DFT results

compound & space group & case & functional & remark & conduction band minimum below the vacuum level [eV] \\
\hline
TcSbO$_{2}$F$_{8}$(001) slab & #14 & terminated by a half-occupied layer of F over a half-occupied layer of F, O, F and TcF$_{2}$, from the bulk band edges & r2SCAN+rVV10 & - & 6.7 \\
MgCdSi2As4 & I-4 & (110) surface, ending in As over MgSi, from the bulk band edges & DFT-HSE06 & - & 3.5 \\
In$_{2}$GeTe(001) slab & #122 & terminated by a half-occupied layer of In over GeTe, from the bulk band edges & DFT-HSE06 & - & 4.2 \\
CdZnSe$_{2}$(010) slab & #8 & terminated by CdZnSe$_{2}$ over CdZnSe$_{2}$, from the bulk band edges & r2SCAN+rVV10 & - & 4.5 \\
Ag2Ga2Te3S & C2 & (110) surface, ending in Te over Ga, Te and Ga, from the bulk band edges & DFT-HSE06 & - & 4.1 \\
BaPtO$_{3}$(11$\bar{2}$0) slab & #186 & terminated by O over BaPtO, from the bulk band edges & DFT-r2SCAN & - & 2.8 \\
SrAu2SnS4 & I222 & (010) surface, ending in AuS2 over SrSn, from the bulk band edges & r2SCAN+rVV10 & - & 4.2 \\
Pr$_{6}$RuBr$_{10}$(010) slab & #2 & terminated by Br over Br and Pr, from the bulk band edges & DFT-HSE06 & 4f levels left out & 3.5 \\
cubic antiperovskite Ca$_{3}$SnO(210) slab & - & terminated by a half-occupied layer of CaSn over Ca$_{2}$O, from the bulk band edges & DFT-HSE06 & - & 2.7 \\
CoNb$_{2}$O$_{6}$(110) slab & #60 & terminated by O over O and CoNb, from the bulk band edges & r2SCAN+U & - & 3.7 \\
TbPS$_{4}$(213) slab & #142 & terminated by S (out of PS) over 2 S (out of Tb$_{2}$S$_{2}$), S, 2 S, 2 Tb (out of Tb$_{2}$S$_{2}$), P (out of PS) and P$_{3}$S$_{3}$, from the bulk band edges & DFT-r2SCAN & 4f levels left out & 4.2 \\
BaCoS$_{2}$(010) slab & #2 & terminated by S over Ba, from the bulk band edges & DFT-r2SCAN & - & 3.4 \\
Y(SeO$_{3}$)F(001) slab & #11 & terminated by O over Se, from the bulk band edges & DFT-HSE06 & - & 2.1 \\
CsHO8P2Zn2 & Cmce & (110) surface, terminated by O (out of PO) over O, P (out of PO) and O, from the bulk band edges & DFT-r2SCAN & - & 3.0 \\
rutile MnF2 & P42/mnm & (101) surface, ending in F over Mn, from the bulk band edges & r2SCAN+U & - & 2.7 \\
Ba$_{2}$ReO$_{5}$(001) slab & #62 & terminated by Ba over O, from the bulk band edges & DFT-HSE06 & The ionisation energy lies outside the usual range, so it may be wrong & 1.0 \\